First-principles data

| Crystal | Space group | System | Method | Remark | Result |
|---|---|---|---|---|---|
| GaSc2N3 | Imm2 | - | r2SCAN meta-GGA | - | hole eff. mass (directional harmonic avg.) 2.687 m_e |
| KLi2SbSe4 | I-42m, No. 121 | - | mBEEF | - | hole eff. mass (directional harmonic avg.) 3.270 m_e |
| BaSb2Ga2O7 | R32, No. 155 | - | r2SCAN meta-GGA | - | hole eff. mass (directional harmonic avg.) 1.349 m_e |
| In3AsS3 | Cm, No. 8 | - | r2SCAN meta-GGA | doubtful | hole eff. mass (directional harmonic avg.) 0.710 m_e |
| CdBr2 | R-3m, No. 166 | two-dimensional crystal, 3-layer slab | r²SCAN+rVV10 | doubtful | hole eff. mass (directional harmonic avg.) 0.909 m_e |
| Ba4Sr4Cu3AgSb4 | P-43m | - | r²SCAN+rVV10 | doubtful: the gap is so narrow that the bands may be inverted | hole eff. mass (directional harmonic avg.) 0.133 m_e |
| BaTa2Se3S3 | Cm, No. 8 | - | GGA-PBEsol | doubtful | hole eff. mass (directional harmonic avg.) 0.396 m_e |
| Bi8SeS5Te6 | Pm, No. 6 | - | rev-vdW-DF2 | doubtful: the gap is so narrow that the bands may be inverted | hole eff. mass (directional harmonic avg.) 0.301 m_e |
| SrInBF6 | P1, No. 1 | - | HSE06 hybrid DFT | doubtful | hole eff. mass (directional harmonic avg.) 2.645 m_e |
| Ag3TeSe2SF | Cm, No. 8 | - | DFT-LDA | - | hole eff. mass (directional harmonic avg.) 0.638 m_e |
| AlGa4N3As2 | P1, No. 1 | - | GGA-PBEsol | doubtful | hole eff. mass (directional harmonic avg.) 1.471 m_e |
| CaFAt | P4/nmm, No. 129 | - | r²SCAN+D3(BJ) | - | hole eff. mass (directional harmonic avg.) 0.666 m_e |
| In4Ga2ScAlO12 | P1, No. 1 | - | mBJ | - | hole eff. mass (directional harmonic avg.) 2.041 m_e |
| NaAg3ZrSe4 | P-43m, No. 215 | - | r2SCAN meta-GGA | - | hole eff. mass (directional harmonic avg.) 0.666 m_e; isotropic shear modulus μ (Hill approximation) 10.05 GPa; Hill Young's modulus EH 27.30 GPa; C11 53.79 GPa; C12 21.01 GPa; C44 7.17 GPa |
| K2Al2SeSTe2 | C2 | - | PBEsol+D3(BJ) | doubtful: it relaxed to a cell whose proportions differ from the given one's by over 8% | hole eff. mass (directional harmonic avg.) 0.544 m_e |
| Cd4ZnSe2S3 | P1, No. 1 | - | GGA-PBEsol | - | hole eff. mass (directional harmonic avg.) 0.245 m_e; mixing energy relative to Cd4ZnS5 and Cd4ZnSe5 in the I-4 structure 3.206 meV atom⁻¹ |
| MgSc2SnO6 | P-3m1, No. 164 | - | BLYP | doubtful | hole eff. mass (directional harmonic avg.) 1.886 m_e |
| WMoS3Se | C2/m, No. 12 | two-dimensional crystal, layer number N = 1 | DFT-LDA | doubtful | hole eff. mass (directional harmonic avg.) 2.986 m_e |
| Y2C3N6 | C2/m, No. 12 | - | GGA-PBEsol | doubtful | hole eff. mass (directional harmonic avg.) 1.456 m_e |
| antiperovskite Sr3GeO | Pnma, No. 62 | - | GGA-PBEsol | - | hole eff. mass (directional harmonic avg.) 0.132 m_e |
| AgAlSiTe2Se2 | C2, No. 5 | - | r²SCAN+D3(BJ) | doubtful | hole eff. mass (directional harmonic avg.) 0.990 m_e |
| Rb2PdCl3I | Amm2, No. 38 | - | GGA-PBEsol | doubtful | hole eff. mass (directional harmonic avg.) 1.907 m_e |
| SnPbHgO2Cl2 | Cm, No. 8 | - | r2SCAN meta-GGA | - | hole eff. mass (directional harmonic avg.) 1.212 m_e; isotropic shear modulus μ (Hill approximation) 13.27 GPa; Hill Young's modulus EH 34.33 GPa; Poisson's ratio (Hill) 0.294; aggregate compressional wave velocity VP 2.585 km s⁻¹; speed of sound (shear waves, polycrystal) 1.397 km s⁻¹ |
| MgHgZn2Te4 | I-4, No. 82 | - | DFT-LDA | - | hole eff. mass (directional harmonic avg.) 0.171 m_e |